Calculated properties

Crystal	System	Theory	Remark	Result
protolytic equilibrium [NbO(H₂PO₄)(OH)₂(H₂O)₂] ⇌ H⁺ + [NbO(HPO₄)(OH)₂(H₂O)]⁻ + H₂O in aqueous medium	ligand, in any protonation state: phosphate	PBE0-D3(BJ)/SMD//B3LYP-D4 with no outer waters and a literature proton hydration energy	the same calculation in ωB97M-V/SMD missed its lab check; the method's mean absolute error on like measurements is 4.1 log units	ionisation constant pKa at 25 °C 0.9
acid dissociation [GeF₄(OH)(H₂O)]⁻ ⇌ [GeF₄(OH)₂]²⁻ + H⁺ in aqueous solution	-	DLPNO-CCSD(T)/CBS//B3LYP-D4 plus ωB97M-V/SMD solvation with no outer waters and a literature proton hydration energy	the same calculation in ωB97M-V/SMD missed its lab check; the method's mean absolute error on like measurements is 4.4 log units	ionisation constant pKa at 25 °C 8.7
[RuF(H₂O)₅]2+ = [RuF(OH)(H₂O)₄]+ + H+ (aqueous)	-	LC-ωPBE-D3(BJ)/SMD//B3LYP-D4 with no outer waters and a literature proton hydration energy	the same calculation in ωB97M-V/SMD missed its lab check; the method's mean absolute error on like measurements is 4.1 log units	ionisation constant pKa at 25 °C 0.1
formation of neutral [SrF(OH)(H₂O)₆] and H⁺ from the [SrF(H₂O)₇]⁺ cation in water	-	ωB97M-V/SMD//B3LYP-D4 with no outer waters and a literature proton hydration energy	this method missed its lab check; the method's mean absolute error on like measurements is 4.1 log units	ionisation constant pKa at 25 °C 16.4; standard Gibbs energy of reaction (Δ_rG°) at 25 °C 93.4 kJ/mol
the aqueous equilibrium [GaCl2(H2O)4]⁺ ⇌ [GaCl2(OH)(H2O)2] + H2O + H⁺	-	ωB97M-V/SMD//B3LYP-D4 with 12 explicit outer waters	this method missed its lab check; the method's mean absolute error on like measurements is 1.6 log units	ionisation constant pKa at 25 °C 2.7; standard Gibbs energy of reaction (Δ_rG°) at 25 °C 15.2 kJ/mol
formation of neutral [AlCl₂(OH)(H₂O)₃] and H⁺ from the [AlCl₂(H₂O)₄]⁺ cation in water	-	ωB97M-V/SMD//B3LYP-D4 with 12 explicit outer waters plus a DLPNO-CCSD(T) correction found without them	the same calculation in ωB97M-V/SMD missed its lab check; the method's mean absolute error on like measurements is 1.9 log units; a structure keeps a stray imaginary mode	ionisation constant pKa at 25 °C 8.1
protolytic equilibrium [Cu(C₂O₄)(H₂O)₄] ⇌ H⁺ + [Cu(C₂O₄)(OH)(H₂O)₂]⁻ + H₂O in aqueous medium	ligand, in any protonation state: oxalate	PBE0-D3(BJ)/SMD//B3LYP-D4 with no outer waters and a literature proton hydration energy	the same calculation in ωB97M-V/SMD missed its lab check; the method's mean absolute error on like measurements is 4.1 log units	ionisation constant pKa at 25 °C 9.1
H⁺ release from aqueous [Ag(H₂O)₄]⁺ yielding dissolved [Ag(OH)(H₂O)] plus 2 H₂O	-	ωB97M-V/SMD//B3LYP-D4 with 12 explicit outer waters	this method missed its lab check; the method's mean absolute error on like measurements is 1.6 log units	ionisation constant pKa at 25 °C 13.3; standard Gibbs energy of reaction (Δ_rG°) at 25 °C 76.2 kJ/mol